With r²SCAN+rVV10, we obtain for ZnAl<sub>2</sub>TeSe<sub>3</sub> (space group P1, triclinic) a K<sub>0</sub> of 44 GPa.

Calculations on PdBiSb (palladium bismuth antimonide) (space group P4/nmm, tetragonal) with r²SCAN+rVV10 yield an average Bader volume per Pd atom of 20.2 Å³, an average Bader volume per Bi atom of 28.0 Å³ and an average Bader volume per Sb atom of 26.0 Å³.

With r²SCAN, we obtain for tetragonal iron disilicide a site-resolved magnetic moment (Fe) of 0.18 μB.

With r²SCAN, we obtain for BaNiSn<sub>2</sub>Ge (barium nickel tin germanide) (space group I4mm, tetragonal) (remark: metallic, and in good metals electrons carry most of the heat) an electronic heat conductivity λ<sub>e</sub> at 300 K by the Wiedemann–Franz–Lorenz law of 28 W m-1 K-1, a ratio of bulk to shear moduli (K/G) of 1.67, a longitudinal wave velocity of 4.12 km/s, a transverse sound velocity of 2.38 km/s, a Debye velocity of 2.64 km/s, a Debye temperature of 274 K and a minimum lattice thermal conductivity of 0.60 W m-1 K-1.

With r²SCAN, we obtain for Zr<sub>3</sub>Ti<sub>2</sub>Zn<sub>3</sub> intermetallic (space group Immm, orthorhombic) a single-crystal elastic constant C11 of 147 GPa, a single-crystal elastic constant C12 of 111 GPa, a single-crystal elastic constant C13 of 76.1 GPa, a single-crystal elastic constant C22 of 190 GPa, a single-crystal elastic constant C23 of 43.0 GPa and a single-crystal elastic constant C33 of 200 GPa.

With r²SCAN, we obtain for YSbO<sub>3</sub> (space group R3m, rhombohedral) a linear pressure coefficient of E<sub>g</sub> of -19.3 meV/GPa, a theoretical volume deformation potential of the band gap a<sub>V</sub> of 1.17 eV, a theoretical derivative of the smallest direct gap with respect to ln V of 1.16 eV and a B of 60.9 GPa.

With r²SCAN+U, we obtain for Ba<sub>3</sub>Fe<sub>2</sub>PtO<sub>9</sub> (barium iron platinum oxide) (space group P6<sub>3</sub>mc, hexagonal) an ab-plane effective electron mass of 1.7 m0 and an electron effective mass along c of 33 m0.

Calculations on VCr5Ir6 (space group Immm) with r²SCAN yield a ρλ along the worst axis of 17.1 ×10⁻¹⁶ Ω m².

With r²SCAN+rVV10, we obtain for Na<sub>3</sub>CeNp<sub>2</sub>Se<sub>6</sub> (sodium cerium neptunium selenide) (space group C2/m, monoclinic) a closest Np–Se contact distance of 2.95 Å, a closest Ce–Se contact distance of 2.97 Å and a closest Na–Se contact distance of 3.02 Å.

Calculations on LaAcNi2Sb2 (space group P-3m1) with r²SCAN yield a cell volume per atom of 24.7 A^3/atom.

With r²SCAN, we obtain for Mg<sub>6</sub>Pd<sub>5</sub>Zn intermetallic (space group Immm, orthorhombic) a 450 nm reflectance of 58 %, a 550 nm reflectance of 65 %, a 633 nm reflectance of 77 % and a 650 nm reflectance of 80 %.

Calculations on KLi<sub>4</sub>NbO<sub>5</sub> (potassium lithium niobium oxide) (space group P-1, triclinic) with r²SCAN yield an effective electron mass at 15° to the [110] direction of 3.4 m0, an effective electron mass at 23° to the [1−1−1] direction of 7.6 m0 and an effective electron mass at 17° to the [01−1] direction of 16 m0.

With r²SCAN+rVV10, we obtain for Ba<sub>3</sub>As<sub>2</sub>S<sub>8</sub> (space group R-3m, rhombohedral) a ratio of bulk to shear moduli (K/G) of 2.13, a longitudinal wave velocity of 4.20 km/s, a transverse sound velocity of 2.26 km/s, a Debye velocity of 2.52 km/s, a Debye temperature of 252 K and a minimum lattice thermal conductivity of 0.55 W m-1 K-1.

With r²SCAN, we obtain for LaScAg intermetallic (space group P4/nmm, tetragonal) a mean Bader charge on lanthanum atoms of 1.03 e, a mean Bader charge on scandium atoms of 1.36 e and a mean Bader charge on silver atoms of -2.39 e.

Calculations on NaPbPdF6 (space group P42nm) with r²SCAN yield a mean Bader charge on sodium atoms of 0.91 e, a mean Bader charge on lead atoms of 1.65 e, a mean Bader charge on palladium atoms of 1.61 e and a mean Bader charge on fluorine atoms of -0.70 e.

Calculations on Y<sub>3</sub>In<sub>4</sub>Ge (yttrium indium germanide) (space group I4/mcm, tetragonal) with r²SCAN yield a spectral extent of optical hyperbolicity of 0.00 eV and an avg. Im ε<sub>inter</sub> for λ from 800 to 2500 nm of 49.